Computed values

product complex of the gas-phase protolysis Rh(EtCp)(chd) + HBr → Rh(chd)Br + EtCpH, singlet; EtCpH: 1-ethylcyclopentadiene, chd: 1,3-cyclohexadiene
functional: ωB97X-D3(BJ)
ΔS(298 K, 1 bar) relative to separated reactants: -160.0 J/(mol K)
net Hirshfeld charge on the first reactant moiety: 0.30 e

reactant complex of the gas-phase protolysis W((CH3)3CN)2(N(CH3)2)2 + N2H4 → W((CH3)3CN)2(N(CH3)2)(NH2NH) + HN(CH3)2, singlet
functional: ωB97X-D3(BJ)
ΔS(298 K, 1 bar) relative to separated reactants: -155.9 J/(mol K)
net Hirshfeld charge on the first reactant moiety: 0.04 e

the product complex of the gas-phase ligand exchange Ti(CH3CH(CH3)O)4 + Si2H6 → TiH(CH3CH(CH3)O)3 + CH3CH(CH3)OSiH2SiH3, singlet
functional: ωB97X-D3(BJ)
ΔS(298 K, 1 bar) relative to separated reactants: -185.1 J/(mol K)
net Hirshfeld charge on the first reactant moiety: 0.06 e

pre-reaction complex of the gas-phase protolysis Sn(NH₂)₂Cl₂ + NH₃ → Sn(NH₂)₃Cl + HCl, singlet
functional: ωB97X-D3(BJ)
ΔS(298 K, 1 bar) relative to separated reactants: -158.7 J/(mol K)
net Hirshfeld charge on the first reactant moiety: -0.33 e

an intermediate of the gas-phase oxidative addition RuH2(PF3)3 + SiH4 → RuH3(SiH3)(PF3)3, singlet, with both the old and the new bonds
functional: ωB97X-D3(BJ)
ΔS(298 K, 1 bar) relative to separated reactants: -163.2 J/(mol K)
hydrogen–silicon interatomic distance for the additional bond joining the reactants: 2.03 Å
net Hirshfeld charge on the first reactant moiety: 0.10 e

reactant complex for gas-phase abstraction from Al(C₂H₅)₃ by atomic chlorine to give Al(C₂H₄)(C₂H₅)₂ and HCl, doublet
functional: ωB97X-D3(BJ)
ΔS(298 K, 1 bar) relative to separated reactants: -106.5 J/(mol K)
aluminum–chlorine interatomic distance for the additional bond joining the reactants: 2.14 Å
bond order (Mayer) of the additional Al···Cl bonding interaction between the reactants: 1.08
net Hirshfeld charge on the first reactant moiety: 0.27 e
net spin population on the first reactant fragment: 0.98

the reactant complex of the gas-phase protolysis Ti(CH3O)F3 + CH3OH → Ti(CH3O)2F2 + HF, singlet
functional: ωB97X-D3(BJ)
ΔS(298 K, 1 bar) relative to separated reactants: -155.0 J/(mol K)
net Hirshfeld charge on the first reactant moiety: -0.22 e

the product complex of the gas-phase ligand exchange ScCp2Cl + GeH4 → ScHCp2 + GeH3Cl, singlet
functional: ωB97X-D3(BJ)
ΔS(298 K, 1 bar) relative to separated reactants: -156.5 J/(mol K)
scandium–germanium interatomic distance for the additional bond joining the reactants: 2.89 Å
bond order (Mayer) of the additional Sc···Ge bonding interaction between the reactants: 0.42
scandium–hydrogen interatomic distance for the additional bond joining the reactants: 2.00 Å
bond order (Mayer) of the additional Sc···H bonding interaction between the reactants: 0.32
net Hirshfeld charge on the first reactant moiety: -0.01 e

reactant complex of the gas-phase abstraction Cu(P(CH3)3)Cp + Cl → Cu(P(CH2)(CH3)2)Cp + HCl, doublet
functional: ωB97X-D3(BJ)
ΔS(298 K, 1 bar) relative to separated reactants: -116.7 J/(mol K)
copper–chlorine interatomic distance for the additional bond joining the reactants: 2.23 Å
bond order (Mayer) of the additional Cu···Cl bonding interaction between the reactants: 0.79
net Hirshfeld charge on the first reactant moiety: 0.45 e
net spin population on the first reactant fragment: 0.89

pre-reaction complex of the gas-phase protolysis PtF₆ + N₂H₄ → Pt(NH₂NH)F₅ + HF, triplet
functional: ωB97X-D3(BJ)
ΔS(298 K, 1 bar) relative to separated reactants: -125.0 J/(mol K)
net Hirshfeld charge on the first reactant moiety: -0.62 e
net spin population on the first reactant fragment: 1.00

post-reaction complex for the gas-phase ligand metathesis WO₂(CH₃)Cl + Al(CH₃)₃ → WO₂(CH₃)₂ + Al(CH₃)₂Cl, singlet
functional: ωB97X-D3(BJ)
ΔS(298 K, 1 bar) relative to separated reactants: -190.0 J/(mol K)
oxygen–aluminum interatomic distance for the additional bond joining the reactants: 1.85 Å
bond order (Mayer) of the additional O···Al bonding interaction between the reactants: 0.67
net Hirshfeld charge on the first reactant moiety: -0.02 e

the reactant complex of the gas-phase ligand exchange Zr(N(CH3)2)4 + SiH2Cl2 → Zr(N(CH3)2)3Cl + SiH2ClN(CH3)2, singlet
functional: ωB97X-D3(BJ)
ΔS(298 K, 1 bar) relative to separated reactants: -216.6 J/(mol K)
zirconium–silicon interatomic distance for the additional bond joining the reactants: 2.94 Å
bond order (Mayer) of the additional Zr···Si bonding interaction between the reactants: 0.20
zirconium–hydrogen interatomic distance for the additional bond joining the reactants: 2.06 Å
bond order (Mayer) of the additional Zr···H bonding interaction between the reactants: 0.31
net Hirshfeld charge on the first reactant moiety: 0.16 e

the reactant complex of the gas-phase protolysis WO2(NH2)Cl + NH3 → WO2(NH2)2 + HCl, singlet
functional: ωB97X-D3(BJ)
ΔS(298 K, 1 bar) relative to separated reactants: -144.6 J/(mol K)
net Hirshfeld charge on the first reactant moiety: -0.28 e

reactant complex (RC) for the ligand-exchange reaction WH(O)F₃ + BH₃ → WH₂(O)F₂ + BH₂F in the gas phase, singlet
functional: ωB97X-D3(BJ)
ΔS(298 K, 1 bar) relative to separated reactants: -163.6 J/(mol K)
tungsten–boron interatomic distance for the additional bond joining the reactants: 2.21 Å
bond order (Mayer) of the additional W···B bonding interaction between the reactants: 0.60
tungsten–hydrogen interatomic distance for the additional bond joining the reactants: 2.10 Å
bond order (Mayer) of the additional W···H bonding interaction between the reactants: 0.24
hydrogen–boron interatomic distance for the additional bond joining the reactants: 1.25 Å

reactant complex of the gas-phase abstraction W((CH3)3CN)2(N(CH3)2)2 + H → W(CH3C(CH2)(CH3)N)((CH3)3CN)(N(CH3)2)2 + H2, doublet
functional: ωB97X-D3(BJ)
ΔS(298 K, 1 bar) relative to separated reactants: -98.2 J/(mol K)
tungsten–hydrogen interatomic distance for the additional bond joining the reactants: 1.77 Å
bond order (Mayer) of the additional W···H bonding interaction between the reactants: 0.90
net Hirshfeld charge on the first reactant moiety: 0.11 e
net spin population on the first reactant fragment: 0.94

reaction intermediate (RhCl₃ + GeH₂ → Rh(GeH₂Cl)Cl₂, insertion, gas phase), singlet, with both the old and the new bonds
functional: ωB97X-D3(BJ)
remark: a ground state's spin is unsure
ΔS(298 K, 1 bar) relative to separated reactants: -157.2 J/(mol K)